{"formula": "atomic H adsorbed on Ni/Si-terminated NiSi(111) precovered with 1.3 iPr-amd per nm²", "case": "1.54 nm² cell, iPr-amd: N,N'-diisopropylacetamidinate", "xc": "optB88-vdW//rev-vdW-DF2", "remark": "the same calculation in rev-vdW-DF2 missed its lab check on clean surfaces", "formation energy relative to H2(g) [eV]": -0.58}
{"formula": "P-covered (7.9 atoms/nm²), Al/Rh-terminated RhAl(110) surface with one H adatom added", "case": "supercell area of 1.01 nm²", "xc": "r2SCAN+rVV10//rev-vdW-DF2", "remark": "the same calculation in rev-vdW-DF2 missed its lab check on clean surfaces; the surface itself rearranges; the layer rearranges into a lower form than its reference; the search may have missed a lower arrangement of the layer", "formation energy relative to H2(g) [eV]": -0.08, "coverage-induced change in adsorption energy from the clean surface (positive if weaker) [eV]": 0.53}
{"formula": "interstitial H near the interfaces of the Hf0.5Zr0.5O2/SiO2/Si(001) structure", "case": "2.3 Å into the amorphous Hf0.5Zr0.5O2 from interface 2, the first interface of SiO2 with Hf0.5Zr0.5O2, bonded to 1 O at charge +1, bonded to 2 Hf at charge -1, Fermi level at the VBM of Si, against H2 molecules", "xc": "r2SCAN", "remark": "one site in one model; includes a wider rearrangement of the stack; not converged with the cell's size; not checked against measurements", "formation energy for a defect charge of +1 [eV]": -0.69}
{"formula": "CH3CH2O adsorbed on Mo(110) precovered with 1.1 PhMe per nm²", "case": "1.75 nm² cell", "xc": "r2SCAN+rVV10//rev-vdW-DF2", "remark": "the same calculation in rev-vdW-DF2 missed its lab check on clean surfaces", "formation energy relative to CH4(g), H2O(g) and H2(g) [eV]": -0.06}
{"formula": "oxygen vacancy near the interface of silicon (111) with SiO2", "case": "depth 2.4 Å in a-SiO2 from interface 1, site with 2 Si bonds, Fermi level at the Si valence-band maximum, referenced to O2 molecules", "xc": "HISS", "remark": "one site in one model; its rebonding leaves an atom further out short of a bond; not checked against measurements", "formation energy for a defect charge of +2 [eV]": 6.08}
{"formula": "oxygen interstitial (O_i) in a-InGaZnO4 quenched at a rate of 270 K/ps", "case": "at a site where it rests at charge 0 as a peroxide ion, with O bonded to Zn at 2.01 Å, Zn at 2.05 Å, In at 2.34 Å, and O bonded to Zn at 2.06 Å, Ga at 2.14 Å, Fermi level at the conduction band minimum, against ½O2", "xc": "HSE06", "remark": "a learned potential made the glass; not checked against measurements, and a related check on crystals missed; one site in one model", "energy of formation for charge state -2 [eV]": -1.15}
{"formula": "IrCp adsorbed on Ir(100)", "xc": "RPBE//rev-vdW-DF2", "remark": "the same calculation in rev-vdW-DF2 missed its lab check", "formation energy with Ir(s), CH4(g) and H2(g) as reference states [eV]": 5.06}
{"formula": "W(CH3)Br4/W(110)", "xc": "r2SCAN+rVV10//rev-vdW-DF2", "remark": "the same calculation in rev-vdW-DF2 missed its lab check; some starts fell apart, so it may be short-lived", "E_form using solid W and HBr, CH4 and H2 gases as references [eV]": -5.86}
{"formula": "fluorine interstitial defect in amorphous In-Ga-Zn oxide of metal composition In:Ga:Zn = 1:4:1", "case": "site where it relaxes to a fluoride ion in the -1 charge state, F coordinated to Ga (1.90 Å) and In (2.19 Å), Fermi level at the CBM, relative to ½F2", "xc": "HSE06", "remark": "a learned potential made the glass; not checked against measurements; one site in one model; includes a lasting rearrangement of the glass", "energy of formation for charge state -1 [eV]": -3.81}
{"formula": "O interstitial in amorphous In-Zn-O (In:Zn = 5:1)", "case": "site hosting a peroxide anion at net defect charge 0, cation–O distances 1.95 Å (Zn) and 2.36 Å (In) for one atom, 2.12 Å (Zn) and 2.15 Å (In) for the other, electron chemical potential at the CBM, ½O2 reference state", "xc": "HISS", "remark": "a learned potential made the glass; not checked against measurements, and a related check on crystals missed; one site in one model; includes a lasting rearrangement of the glass", "energy of formation for charge state -2 [eV]": -1.18}
{"formula": "Ti(CH3)Cp2 adsorbed on N/Ti-terminated TiN(100)", "xc": "optB88-vdW//rev-vdW-DF2", "remark": "the same calculation in rev-vdW-DF2 missed its lab check", "formation energy with Ti(s), CH4(g) and H2(g) as reference states [eV]": 9.21}
{"formula": "NH2 adsorbed on Rh(211) precovered with 5.6 Cl per nm²", "case": "1.07 nm² cell", "xc": "optB88-vdW//rev-vdW-DF2", "remark": "the same calculation in rev-vdW-DF2 missed its lab check on clean surfaces", "formation energy referenced to gas-phase NH3 and H2 [eV]": -0.41, "coverage-induced change in adsorption energy from the clean surface (positive if weaker) [eV]": 0.58}
{"formula": "interstitial F in amorphous In-Ga-Zn oxide (In:Ga:Zn = 4:1:1)", "case": "at a site where it rests at charge -1 as a fluoride ion, with F bonded to Zn at 2.02 Å, Zn at 2.14 Å, In at 2.26 Å, Fermi level at the conduction band minimum, against ½F2", "xc": "HISS", "remark": "a learned potential made the glass; not checked against measurements; one site in one model; includes a lasting rearrangement of the glass", "energy of formation for charge state -1 [eV]": -3.93}
{"formula": "SiBrCH3 adsorbate on a Mo/Si-terminated (110) slab of tetragonal MoSi2", "xc": "r2SCAN+rVV10//rev-vdW-DF2", "remark": "the same calculation in rev-vdW-DF2 missed its lab check; some starts fell apart, so it may be short-lived", "E_f (vs. CH4(g), SiH4(g), HBr(g), H2(g)) [eV]": -1.56}
{"formula": "CH3C(O)CHC(CH2)O on the Al/Ru-terminated (110) surface of RuAl", "xc": "optB88-vdW//rev-vdW-DF2", "remark": "the same calculation in rev-vdW-DF2 missed its lab check", "formation energy relative to CH4(g), H2O(g) and H2(g) [eV]": 3.76}
{"formula": "an O vacancy in amorphous In-Sn oxide (In:Sn = 1:1)", "case": "mean over sites, Fermi level at the conduction band minimum, against ½O2", "xc": "HSE06 (relaxed in HSE06)", "remark": "a learned potential made the glass; not checked against measurements", "energy of formation for charge state +2 [eV]": 2.23}
{"formula": "near-interfacial V_O in an amorphous Y2O3/SiO2 bilayer, both layers amorphous", "case": "2.7 Å into a-Y2O3 from interface 1, 4 Y neighbors, E_F = E_VBM(a-Y2O3), O2 molecule reference", "xc": "HSE06", "remark": "one site in one model; not checked against measurements", "formation energy for a defect charge of 0 [eV]": 6.29, "formation energy for a defect charge of -1 [eV]": 10.69}
{"formula": "interstitial Cl near the interface of Si4O5N2 on Si(001)", "case": "0.1 Å into the Si from interface 2, bonded to 1 Si at charge +1, bonded to 1 Si at charge -1, Fermi level at the VBM of Si, against Cl2 molecules", "xc": "r2SCAN", "remark": "one site in one model; includes a wider rearrangement of the stack; not checked against measurements", "formation energy for a defect charge of +1 [eV]": -0.35}
{"formula": "H interstitial near where HfO2 meets the (0001) face of GaN", "case": "0.1 Å into the GaN from interface 2, the N face, (000-1), of GaN against HfO2, bonded to 1 N at charge +1, bonded to 3 Hf at charge -1, Fermi level at the VBM of GaN, against H2 molecules", "xc": "HISS", "remark": "one site in one model; includes a wider rearrangement of the stack; not converged with the cell's size; not checked against measurements", "formation energy for a defect charge of -1 [eV]": 2.27}
{"formula": "F interstitial in amorphous In-Zn-O (In:Zn = 1:3)", "case": "site where it relaxes to a fluoride ion in charge state -1, F coordinated to two Zn atoms at 2.03 and 2.05 Å, E_F at the CBM, relative to ½F2", "xc": "HSE06", "remark": "a learned potential made the glass; not checked against measurements; one site in one model", "energy of formation for charge state -1 [eV]": -2.84}
{"formula": "interstitial O at the interfaces of SiO2 on both polar surfaces of Al0.25Ga0.75N", "case": "2.4 Å into the Al0.25Ga0.75N from interface 2, the N face, (000-1), of Al0.25Ga0.75N against SiO2, bonded to 2 Al + 2 Ga at charge +2, bonded to 2 Al + 1 Ga at charge -2, Fermi level at the VBM of Al0.25Ga0.75N, against O2 molecules", "xc": "HSE06", "remark": "one site in one model; includes a wider rearrangement of the stack; not converged with the cell's size; an unsure charge correction; not checked against measurements", "formation energy for a defect charge of -2 [eV]": 5.43}
{"formula": "oxygen vacancy near the interface of germanium (111) with GeO2", "case": "depth 2.3 Å in a-GeO2 from interface 1, site with 2 Ge bonds, Fermi level at the Ge valence-band maximum, referenced to O2 molecules", "xc": "r2SCAN", "remark": "one site in one model; not checked against measurements", "formation energy for a defect charge of +2 [eV]": 4.69, "formation energy for a defect charge of +1 [eV]": 4.08, "formation energy for a defect charge of 0 [eV]": 3.01}
{"formula": "Cu(CH3C(O)CHC(CH2)O)(acac) adsorbed on Al/Cu-terminated η2-CuAl(001) (axes b < c < a)", "case": "acac: acetylacetonate", "xc": "optB88-vdW//rev-vdW-DF2", "remark": "the same calculation in rev-vdW-DF2 missed its lab check", "E_form using solid Cu and CH4, H2O and H2 gases as references [eV]": 6.22}
{"formula": "OH adsorbed on CsCl-type RuSi(110), Ru/Si termination, Si precoverage 14.4 nm⁻²", "case": "supercell area of 0.97 nm²", "xc": "optB88-vdW//rev-vdW-DF2", "remark": "the same calculation in rev-vdW-DF2 missed its lab check on clean surfaces; the surface itself rearranges; an adsorbed state may be short-lived", "formation energy referenced to gas-phase H2O and H2 [eV]": -1.03, "coverage-induced change in adsorption energy from the clean surface (positive if weaker) [eV]": -0.45}
{"formula": "a Si vacancy near the interface of SiO2 on 4H-SiC(1-100)", "case": "1.1 Å into the 4H-SiC from interface 2, at a site bonded to 3 C + 1 O, Fermi level at the VBM of 4H-SiC, against Si", "xc": "r2SCAN", "remark": "one site in one model; includes a wider rearrangement of the stack; its rebonding leaves an atom further out short of a bond; not converged with the cell's size; not checked against measurements", "formation energy for a defect charge of -3 [eV]": 13.74, "formation energy for a defect charge of -4 [eV]": 17.24}
{"formula": "O interstitial in amorphous In-Ga-O (In:Ga = 1:5)", "case": "site where it relaxes to a peroxide ion at charge 0, O bonded to Ga (1.97, 2.01 Å) and its partner O to Ga (1.95 Å), In (2.23 Å), E_F at the conduction band bottom, against ½O2", "xc": "HSE06", "remark": "a learned potential made the glass; not checked against measurements, and a related check on crystals missed; one site in one model", "energy of formation for charge state -2 [eV]": -1.44}
{"formula": "Hf on In's site near the interface of amorphous HfO2 on amorphous In2O3", "case": "3.0 Å into the amorphous In2O3 from interface 1, at a site bonded to 6 O, Fermi level at the VBM of amorphous In2O3, against hcp Hf and tetragonal In", "xc": "r2SCAN", "remark": "one site in one model; includes a wider rearrangement of the stack; not converged with the cell's size; not checked against measurements", "formation energy for a defect charge of +3 [eV]": -8.05}
{"formula": "chlorine interstitial defect in amorphous In-Ga-Zn oxide of metal composition In:Ga:Zn = 2:3:1", "case": "where the charge -1 state is a chloride ion with Cl bound to one Zn at 2.40 Å and one In at 2.50 Å, Fermi energy at the conduction band edge, relative to half a Cl2 molecule", "xc": "HISS", "remark": "a learned potential made the glass; not checked against measurements; one site in one model; includes a lasting rearrangement of the glass", "energy of formation for charge state -1 [eV]": -2.67}
{"formula": "V_Si near the interface of HfO2-capped SiO2 on Si(110)", "case": "2.7 Å into the Si from interface 4, the lower (110) face of Si against SiO2, at a site bonded to 4 Si, Fermi level at the VBM of Si, against Si", "xc": "r2SCAN", "remark": "one site in one model; a nearby site is lower; a lower state of another sort isn't counted; not converged with the cell's size; not checked against measurements", "formation energy for a defect charge of +2 [eV]": 3.20, "formation energy for a defect charge of +1 [eV]": 3.04}
{"formula": "oxygen interstitial near the heterointerface of an amorphous ZrO2 film on amorphous Al2O3", "case": "2.6 Å into amorphous Al2O3 from interface 2, bonded to 2 Al + 1 O at charge +2 and to 3 Al at charge -2, E_F at the VBM of amorphous ZrO2, relative to O2 molecules", "xc": "r2SCAN", "remark": "one site in one model; not checked against measurements", "formation energy for a defect charge of +1 [eV]": 0.86, "formation energy for a defect charge of 0 [eV]": 1.05}
{"formula": "Zn on Si's site near the interface of amorphous SiO2 on amorphous InGaZnO4", "case": "0.8 Å into the amorphous SiO2 from interface 2, at a site bonded to 4 O, Fermi level at the VBM of amorphous InGaZnO4, against hcp Zn and Si", "xc": "HSE06", "remark": "one site in one model; includes a wider rearrangement of the stack; not converged with the cell's size; a hybrid's energy for a metal is a doubtful reference; not checked against measurements", "formation energy for a defect charge of 0 [eV]": 7.11, "formation energy for a defect charge of -1 [eV]": 8.95, "formation energy for a defect charge of -2 [eV]": 10.60}
{"formula": "atomic H adsorbed on Al/Ir-terminated IrAl(110) precovered with 15.6 Ir per nm²", "case": "1.02 nm² cell", "xc": "r2SCAN+rVV10//rev-vdW-DF2", "remark": "the same calculation in rev-vdW-DF2 missed its lab check on clean surfaces", "formation energy relative to H2(g) [eV]": -0.78, "coverage-induced change in adsorption energy from the clean surface (positive if weaker) [eV]": -0.05}